DFT results

compound & space group & theory & net moment [μB per atom] \\
\hline
La$_2$BiO$_4$Br & P4mm & r2SCAN meta-GGA & 0.00 \\
Ca$_2$Zn$_2$Br & R$\bar{3}$m & r²SCAN+rVV10 & 0.00 \\
KY(CO3)F2 & Pm & BEEF-vdW & 0.00 \\
Tl2WO4 & P-3m1 & HSE06 hybrid DFT & 0.00 \\
zinc metavanadate & R3 & r²SCAN+rVV10 & 0.00 \\
RbLiHfSe$_3$ & Cmcm & r²SCAN+rVV10 & 0.00 \\
cubic double perovskite Cs$_2$BiInBr$_6$ & - & r²SCAN+rVV10 & 0.00 \\
Pd$_4$H$_3$ & R$\bar{3}$m & r2SCAN meta-GGA & 0.00 \\